## AuSnSb (space group P213), (001) surface, 10.0 Å film
hybrid DFT (HSE06) results
remark: doubtful: it includes the strain energy of another functional's geometry
surface energy: 0.4 J/m2

## CuCdGaS3 (010) surface (space group #8), film 3.8 angstroms in thickness
r2SCAN+SOC results
remark: doubtful: it includes the strain energy of another functional's geometry
surface energy: 0.4 J/m2

## Mg2Pd (101) surface (space group #140), film 10.5 angstroms in thickness
DFT (PBEsol) results
surface energy: 1.1 J/m2

## CdSnO3 (space group P21/m), (010) surface, 9.8 Å film
DFT (r2SCAN) results
surface energy: 1.2 J/m2

## Y2Pt (001) surface (space group #62), film 8.7 angstroms in thickness
PET-OMat-S (machine-learned potential) results
surface energy: 0.8 J/m2

## MgZn2S2Se (010) surface (space group #44), film 11.8 angstroms in thickness
DFT (r2SCAN) results
surface energy: 0.5 J/m2

## CrZn4 (110) surface (space group #87), film 8.4 angstroms in thickness
DFT (r2SCAN) results
surface energy: 1.0 J/m2

## MgSe2 (010) surface (space group #12), film 8.9 angstroms in thickness
HISS+SOC results
remark: doubtful: it includes the strain energy of another functional's geometry
surface energy: 0.5 J/m2